{"compound": "InAs(100) with a VB overlayer", "method": "r²SCAN", "interface energy E_int [J/m²]": 1.93}
{"compound": "Fe on 4H-SiC(000-1)", "method": "r²SCAN with HSE06 band edges", "remark": "this method failed its lab check", "Schottky barrier to the conduction band [eV]": 1.14, "Schottky barrier to the valence band [eV]": 2.00}
{"compound": "cubic HfN(100)/cubic In₂O₃(100)", "method": "r²SCAN+rVV10", "closest atomic contact across the interface [Å]": 1.86}
{"compound": "FeNiTe₄ homobilayer", "method": "r²SCAN+rVV10", "normal stiffness per unit area [GPa/nm]": 99.1, "shear stiffness [GPa/nm]": 22.6, "interlayer gap measured between outermost atom centers [Å]": 2.824}
{"compound": "orthorhombic CoAsS(010)/sulvanite-type Cu₃VSe₄(100)", "method": "r²SCAN+rVV10", "ideal work of separation [J/m²]": 0.71, "closest atomic contact across the interface [Å]": 2.29, "interface dipole [eV]": 0.06}
{"compound": "trigonal SiO₂(011̄1) on cubic SrF₂(110)", "method": "r²SCAN+rVV10 with HSE06 band edges", "valence band lineup (film measured from the substrate) [eV]": 1.31, "conduction band lineup (film measured from the substrate) [eV]": 0.10}
{"compound": "ZnTe(001) with a La overlayer", "method": "r²SCAN", "interface energy E_int [J/m²]": -3.18}
{"compound": "Mo(110)/ML arsenene junction", "method": "r²SCAN+rVV10 with HSE06 band edges", "remark": "this method failed a lab check: a barrier's change between two contacts, against spectra", "Schottky barrier to the conduction band [eV]": 0.812, "Schottky barrier to the valence band [eV]": 1.293}
{"compound": "PtSi on AlGaAs2(110)", "method": "r²SCAN", "interface energy E_int [J/m²]": 0.81}
{"compound": "InP(110) with a LaH₂ overlayer", "method": "r²SCAN with HSE06 band edges", "remark": "this method failed its lab check", "Schottky barrier to the conduction band [eV]": 0.15, "Schottky barrier to the valence band [eV]": 1.18}
{"compound": "TiNi on diamond(110)", "method": "r²SCAN", "interface energy E_int [J/m²]": 2.96}
{"compound": "Mo3Hf on amorphous HfO2", "method": "r²SCAN with HSE06 band edges", "remark": "a learned potential made the glass; doubtful", "Schottky barrier to the valence band [eV]": 4.17}